ordered BaTe₀.₅S₀.₅ (P6₃/mmc) was studied in r2SCAN+rVV10, where its u_rms,∥c(Ba, 298 K) equals 0.105 Å, its √⟨u_⊥c²⟩ of Ba at 298 K equals 0.110 Å, its u_rms,∥c(Te, 298 K) equals 0.106 Å, its √⟨u_⊥c²⟩ of Te at 298 K equals 0.112 Å, its u_rms,∥c(S, 298 K) equals 0.111 Å and its √⟨u_⊥c²⟩ of S at 298 K equals 0.113 Å.
Within r2SCAN with spin–orbit coupling, holes in L12 Pd3Sn (Pm-3m) (remark: The undoped crystal's own electrons and holes change the coefficient by 10 μV/K or more up to 10²¹ per cm³ at 300 K, up to 10²¹ at 600 K and up to 10²¹ at 900 K, and the second set's often at heavier doping and lower temperature too. Those values hang on the overlap, and on giving electrons and holes the same relaxation time) is found to have a thermoelectric power at 900 K and a carrier density of 1e+18 cm⁻³ of 61 μV K⁻¹, a thermoelectric power at 900 K and a carrier density of 1e+19 cm⁻³ of 61 μV K⁻¹, a thermoelectric power at 900 K and a carrier density of 1e+20 cm⁻³ of 64 μV K⁻¹ and a thermoelectric power at 900 K and a carrier density of 1e+21 cm⁻³ of 75 μV K⁻¹.
Within HSE06 with spin–orbit coupling, holes in Y2GeNbN5 (Cmc21) is found to have a thermoelectric power at 900 K and a carrier density of 1e+18 cm⁻³ of 629 μV K⁻¹, a thermoelectric power at 900 K and a carrier density of 1e+19 cm⁻³ of 459 μV K⁻¹, a thermoelectric power at 900 K and a carrier density of 1e+20 cm⁻³ of 269 μV K⁻¹ and a thermoelectric power at 900 K and a carrier density of 1e+21 cm⁻³ of 119 μV K⁻¹.
Within HSE06 with spin–orbit coupling, p-type carriers in cubic NaClO₃ (remark: The holes are so heavy that they may hop rather than move in bands, which the calculation assumes) is found to have a thermoelectric power at 900 K and a carrier density of 1e+18 cm⁻³ of 853 μV K⁻¹, a thermoelectric power at 900 K and a carrier density of 1e+19 cm⁻³ of 654 μV K⁻¹, a thermoelectric power at 900 K and a carrier density of 1e+20 cm⁻³ of 456 μV K⁻¹ and a thermoelectric power at 900 K and a carrier density of 1e+21 cm⁻³ of 255 μV K⁻¹.
Within r2SCAN, Sr₂AlSbS₅ (Cmc2₁) is found to have a maximum clamped-ion Pockels coefficient of 0.91 pm/V.
NiPSe₃ (C2/m) was studied in r2SCAN+rVV10 and PBEsol+U, where its wavenumber of the most intense infrared band equals 436 cm⁻¹, its integrated molar absorption coefficient of the strongest IR band equals 192 km/mol, its total IR intensity equals 527 km/mol and its maximum polar LO phonon wavenumber equals 446 cm⁻¹.
Cs2Zn3S4 (Ibam) was studied in r2SCAN+rVV10, where its vibrational contribution to the free energy at 50 K equals 30 meV per atom, its vibrational contribution to the free energy at 100 K equals 25 meV per atom, its vibrational contribution to the free energy at 200 K equals 2 meV per atom, its vibrational contribution to the free energy at 298 K equals -30 meV per atom, its vibrational contribution to the free energy at 600 K equals -174 meV per atom and its vibrational contribution to the free energy at 1000 K equals -423 meV per atom.
P-type carriers in Ba₃MgGe₂ (Ibam) was studied in HSE06 with spin–orbit coupling, where its thermoelectric power at 300 K and a carrier density of 1e+18 cm⁻³ equals 552 μV K⁻¹, its thermoelectric power at 300 K and a carrier density of 1e+19 cm⁻³ equals 364 μV K⁻¹, its thermoelectric power at 300 K and a carrier density of 1e+20 cm⁻³ equals 212 μV K⁻¹ and its thermoelectric power at 300 K and a carrier density of 1e+21 cm⁻³ equals 66 μV K⁻¹.
fcc Ni was studied in r2SCAN, where its vibrational contribution to the free energy at 50 K equals 39 meV per atom, its vibrational contribution to the free energy at 100 K equals 38 meV per atom, its vibrational contribution to the free energy at 200 K equals 25 meV per atom, its vibrational contribution to the free energy at 298 K equals 2 meV per atom, its vibrational contribution to the free energy at 600 K equals -109 meV per atom and its vibrational contribution to the free energy at 1000 K equals -316 meV per atom.
Electrons in the conduction band of C₁₄H₂₄Ag₂F₄O₄S₄ (P1̄) was studied in HSE06 with spin–orbit coupling (remark: The electrons are so heavy that they may hop rather than move in bands, which the calculation assumes), where its thermoelectric power at 300 K and a carrier density of 1e+18 cm⁻³ equals -676 μV K⁻¹, its thermoelectric power at 300 K and a carrier density of 1e+19 cm⁻³ equals -477 μV K⁻¹, its thermoelectric power at 300 K and a carrier density of 1e+20 cm⁻³ equals -280 μV K⁻¹ and its thermoelectric power at 300 K and a carrier density of 1e+21 cm⁻³ equals -81 μV K⁻¹.
β-Y₅Mg₂₄ was studied in r2SCAN, where its vibrational contribution to the free energy at 50 K equals 31 meV per atom, its vibrational contribution to the free energy at 100 K equals 28 meV per atom, its vibrational contribution to the free energy at 200 K equals 10 meV per atom, its vibrational contribution to the free energy at 298 K equals -19 meV per atom, its vibrational contribution to the free energy at 600 K equals -151 meV per atom and its vibrational contribution to the free energy at 1000 K equals -385 meV per atom.
Electrons in the conduction band of Pd₂Sb (Cmc2₁) was studied in HSE06 with spin–orbit coupling, where its maximum S²σ/τ at 300 K equals 0.33 ×10¹⁰ W/(m K² s) and its maximum S²σ/τ at 600 K equals 0.074 ×10¹⁰ W/(m K² s).
Within r2SCAN, Ti3GeO8 (C222) (remark: signs depend on the cell's orientation) is found to have a piezo coefficient d14 of 0.3 pC/N, a piezo coefficient d25 of 5.4 pC/N and a piezo coefficient d36 of 3.2 pC/N.
Within r2SCAN with spin–orbit coupling, Sr₂CaAl₂As₄ (C2/m) (remark: The undoped crystal's own electrons and holes change the coefficient by 10 μV/K or more up to 10¹⁸ per cm³ at 600 K and up to 10¹⁹ at 900 K, and the second set's often at heavier doping and lower temperature too. Those values, of which some even have their sign reversed, hang on the gap, and on giving electrons and holes the same relaxation time. r2SCAN usually makes a gap too narrow. HSE06 gives these bands a gap of 0.78 eV) is found to have a S_undoped(300 K) of -321 μV K⁻¹, a S_undoped(600 K) of -174 μV K⁻¹ and a S_undoped(900 K) of -138 μV K⁻¹.
HoCoC₂ (Amm2) was studied in r2SCAN, where its maximum phonon energy equals 160 meV.
Within r2SCAN, Mg3HgO4 (Pmn21) (at 300 K) is found to have a heat-carrier mean free path (median) of 50 nm, a median group velocity v_g of the heat carriers of 2.4 km s⁻¹ and a τ_median of heat-conducting phonons of 36 ps.
Within r2SCAN+U, Ti₃V₂O₉ (C2/c) (temperature: 600 K) is found to have a κ_lat of 3.7 W/m-K, an isotopically pure lattice thermal conductivity of 3.7 W/m-K, a κ_lat (grain size 100 nm) of 3.2 W/m-K, a phonon thermal diffusivity of 0.99 mm²/s, a volumetric heat capacity at constant volume of 3.68 MJ/(m³ K) and a heat-capacity-weighted anharmonic phonon linewidth as a percentage of frequency of 5.6.
Y₂Ti₂O₅S₂ (I4/mmm) (temperature: 300 K) was studied in r2SCAN, where its frequency below which phonons contribute 50% of κ_L in 100 nm grains equals 115 cm⁻¹ and its frequency below which phonons contribute 90% of κ_L in 100 nm grains equals 331 cm⁻¹.
Within r2SCAN with spin–orbit coupling, holes in Mg6TiO8 (Fm-3m) is found to have a thermoelectric power at 900 K and a carrier density of 1e+18 cm⁻³ of 880 μV K⁻¹, a thermoelectric power at 900 K and a carrier density of 1e+19 cm⁻³ of 682 μV K⁻¹, a thermoelectric power at 900 K and a carrier density of 1e+20 cm⁻³ of 483 μV K⁻¹ and a thermoelectric power at 900 K and a carrier density of 1e+21 cm⁻³ of 284 μV K⁻¹.
Fe₂NiSi (F4̄3m) was studied in PBEsol, where its plasma frequency of the majority-spin carriers equals 5.1 eV, its N(E_F) for majority spin equals 0.24 per eV per atom, its electron-phonon coupling strength in the majority-spin channel equals 0.26, its transport e-ph coupling strength of majority-spin electrons equals 0.28, its Drude plasma energy ħω_p in the minority-spin channel equals 2.5 eV and its minority-spin density of states at the Fermi level equals 0.89 per eV per atom.
Nd₃AgSiS₇ (P6₃) was studied in r2SCAN, where its wavenumber of the most intense infrared band equals 492 cm⁻¹, its integrated molar absorption coefficient of the strongest IR band equals 1015 km/mol, its total IR intensity equals 5372 km/mol and its maximum polar LO phonon wavenumber equals 565 cm⁻¹.
Fe(C₄H₄N₈)(SCN)₂·2H₂O (P1̄) was studied in r2SCAN+rVV10, where its r.m.s. amplitude of vibration of iron parallel to the a axis at 298 K equals 0.102 Å, its rms displacement u_rms of Fe along [010] at T = 298 K equals 0.109 Å, its u_rms,∥c(Fe, 298 K) equals 0.097 Å, its r.m.s. amplitude of vibration of carbon parallel to the a axis at 298 K equals 0.118 Å, its rms displacement u_rms of C along [010] at T = 298 K equals 0.134 Å and its u_rms,∥c(C, 298 K) equals 0.122 Å.
Within r2SCAN, RbSiH₃ (P2₁/m) is found to have a one-dimensional rms displacement of Rb atoms at 298 K of 0.175 Å, a one-dimensional rms displacement of Si atoms at 298 K of 0.171 Å and a one-dimensional rms displacement of H atoms at 298 K of 0.236 Å.
Mn₆O₇F₅ (Cm) was studied in r2SCAN+U and HSE06 (remark: signs depend on the cell's orientation), where its piezoelectric stress coefficient e11 equals -0.12 C m⁻², its piezoelectric stress coefficient e12 equals 0.14 C m⁻², its piezoelectric stress coefficient e13 equals -0.09 C m⁻², its piezoelectric stress coefficient e15 equals 0.08 C m⁻², its piezoelectric stress coefficient e24 equals 0.00 C m⁻² and its piezoelectric stress coefficient e26 equals 0.01 C m⁻².